1. trigonal Ag1 F6 Ru1 (space group P-31c, no. 163), P = 10 GPa: B1WC calculated bandgap 1.8 eV
2. C8H2I4O4 (space group C2/m), at 4.5 GPa: PET-MAD-S 1.6+D3(BJ) (machine-learned potential) cell volume per atom 15 A^3/atom
3. tetragonal tungsten trioxide (space group P4/ncc, no. 130), ε_[001] = +0.75%, uniaxial: GGA-PBEsol (remark: doubtful) electron band mass 0.26 m₀; vs experiment: unstrained WO3 (P21/c): electron mass 0.9 m_e (298 K, approximate value)
4. orthorhombic Ir1 Mn2 O4 (space group Cmmm, no. 65): BLYP DOS within ~0.4 eV of EF 0.322 states/eV per atom, spin polarisation in the vicinity of the Fermi level 61.45 %, maximum local spin moment 4.034 Bohr magnetons
5. cubic In3 Pu1 (space group Pm-3m, no. 221): DFT-LDA (remark: not the ground state) DOS within ~0.2 eV of EF 2.352 states/eV per atom, average Fermi velocity 1.448 10⁵ m/s, spin polarisation in the vicinity of the Fermi level 75.47 %, Hill shear modulus 44.18 GPa, Hill-averaged Young's modulus 110.5 GPa, stiffness matrix element C11 119.2 GPa
6. monoclinic Al3 Ga2 P5 (space group Cm, no. 8), +1.5% uniaxial deformation along [100], cell otherwise fixed: GFN1-xTB (tight binding) strain energy Es 2.012 meV atom⁻¹, uniaxial stress σ (positive in tension) 1.944 GPa
7. trigonal Co3 Mo1 Ru6 (space group P3m1, no. 156): PBEsol+DMFT largest screened d-shell local moment in the paramagnetic phase 0.789 Bohr magnetons, instantaneous d-shell moment (maximum over sites) 1.763 Bohr magnetons, QP mass enhancement 1.756
8. rhombohedral Al4 Co2 Mn1 (space group R-3m, no. 166): GGA-PBEsol lattice constant a 4.052 Å, c lattice constant 19.28 Å, density 5.102 g/cm^3, mean NN distance 2.416 Å
9. tetragonal Co1 Fe4 Ni1 Pt6 (space group P4/mmm, no. 123), P = 2 GPa: HSE magnetic moment 1.5 μB per atom
10. K2AlGaSe4 (space group P1): HSE density 3.278 g/cm^3, mean NN distance 2.639 Å, lattice constant a 7.741 Å, lattice constant b 7.743 Å, c lattice constant 12.79 Å
11. tetragonal Ca2 Cu2 O2 S2 Zn1 (space group I4/mmm, no. 139), under biaxial strain of +3% in the (100) plane: HSE calculated bandgap 2.1 eV
12. Fe3Co3Pt2 (space group Fmmm): GGA-PBEsol cell volume per atom 12 A^3/atom
13. trigonal As1 In6 N5 (space group P31m, no. 157), ε_[11-20] = -2.4%, uniaxial: BEEF-vdW strain energy Es 3.922 meV atom⁻¹, uniaxial stress σ (positive in tension) -2.830 GPa
14. orthorhombic Pb1 Se2 Te2 Zn3 (space group Pmm2, no. 25): TASK calculated bandgap 1.6 eV
15. MgZr3O (space group Cmcm): GGA-PBEsol elastic-constant Debye temperature TD 419.4 K
16. rhombohedral Mo2 Ti2 V1 (space group R-3m, no. 166): DFT-LDA (remark: doubtful: it includes the strain energy of another functional's geometry) enthalpy of formation -0.1 eV/atom